First-principles data

With PBEsol+DMFT, we obtain for SrVS3 (Cmc21, #36) a long-time d-shell moment in the paramagnet (maximum over sites) of 0.672 μ_B, a highest instantaneous on-site magnetic moment of the d electrons of 1.831 μ_B and a mass enhancement m*/m of 1.681.
Calculations on HgCoS2 (P63/mmc, #194) (lattice fixed to that of AuCoS2) with PBEsol+DMFT yield a long-time d-shell moment in the paramagnet (maximum over sites) of 0.243 μ_B, a highest instantaneous on-site magnetic moment of the d electrons of 1.346 μ_B and a mass enhancement m*/m of 1.294.
Calculations on SnPdTe3Se (P3m1) with PBEsol+DMFT yield a long-time d-shell moment in the paramagnet (maximum over sites) of 0.014 μ_B, a highest instantaneous on-site magnetic moment of the d electrons of 0.847 μ_B and a mass enhancement m*/m of 1.009.
With PBEsol+DMFT, we obtain for RuCo7 (Pmmm, #47) a long-time d-shell moment in the paramagnet (maximum over sites) of 0.859 μ_B, a highest instantaneous on-site magnetic moment of the d electrons of 1.648 μ_B and a mass enhancement m*/m of 2.221.
With PBEsol+DMFT, we obtain for CrBiO3 (Pm-3m, #221) (lattice fixed to that of TiBiO3) a long-time d-shell moment in the paramagnet (maximum over sites) of 2.871 μ_B and a highest instantaneous on-site magnetic moment of the d electrons of 3.021 μ_B.
With PBEsol+DMFT, we obtain for FeNiP (P-62m, #189) (lattice fixed to that of FeNiAs) a long-time d-shell moment in the paramagnet (maximum over sites) of 1.454 μ_B, a highest instantaneous on-site magnetic moment of the d electrons of 2.164 μ_B and a mass enhancement m*/m of 3.399.
Calculations on V6CuTeSe (P-6, #174) with PBEsol+DMFT yield a long-time d-shell moment in the paramagnet (maximum over sites) of 0.368 μ_B, a highest instantaneous on-site magnetic moment of the d electrons of 1.982 μ_B and a mass enhancement m*/m of 1.424.
Calculations on YFe2Al2 (I4/mmm) with PBEsol+DMFT yield a long-time d-shell moment in the paramagnet (maximum over sites) of 1.049 μ_B, a highest instantaneous on-site magnetic moment of the d electrons of 1.987 μ_B and a mass enhancement m*/m of 2.455.
Calculations on Y2Ni4AlSi3 (P-4m2, #115) with PBEsol+DMFT yield a long-time d-shell moment in the paramagnet (maximum over sites) of 0.090 μ_B, a highest instantaneous on-site magnetic moment of the d electrons of 1.002 μ_B and a mass enhancement m*/m of 1.145.
Calculations on Pb2RuTaO6 (P4/mmm) (at 10 GPa) with PBEsol+DMFT yield a long-time d-shell moment in the paramagnet (maximum over sites) of 0.485 μ_B, a highest instantaneous on-site magnetic moment of the d electrons of 1.343 μ_B and a mass enhancement m*/m of 1.712.
Calculations on MnB4 (Immm) (+1.5% biaxial strain in the (001) plane, other dimensions held) with PBEsol+DMFT yield a long-time d-shell moment in the paramagnet (maximum over sites) of 0.467 μ_B, a highest instantaneous on-site magnetic moment of the d electrons of 1.807 μ_B and a mass enhancement m*/m of 1.981.
With PBEsol+DMFT, we obtain for ZnMoO3 (R3c, #161) a long-time d-shell moment in the paramagnet (maximum over sites) of 1.210 μ_B, a highest instantaneous on-site magnetic moment of the d electrons of 1.981 μ_B and a mass enhancement m*/m of 2.589.